First-principles data

formula  system  functional  remark  initial-state Y 3d binding-energy shift from the perfect crystal (one atom 2.8 Å from the defect's centre) [eV]  initial-state Y 3d binding-energy shift from the perfect crystal (one atom 2.9 Å from the defect's centre) [eV]  initial-state Y 3d binding-energy shift from the perfect crystal (one atom 3.2 Å from the defect's centre) [eV]  initial-state Y 3d binding-energy shift from the perfect crystal (one atom 3.5 Å from the defect's centre) [eV]  initial-state Y 3d binding-energy shift from the perfect crystal (one atom 3.9 Å from the defect's centre) [eV]  initial-state Y 3d binding-energy shift from the perfect crystal (one atom 4.0 Å from the defect's centre) [eV]
cubic Y₂O₃  (Va_O–Hf_Y) defect complex, Y site (6 × O, 2.25–2.33 Å), q = -1  DFT-r2SCAN  such values missed their lab check, which had only other elements  -0.13  -0.10  -0.17  -0.12  -0.11  -0.29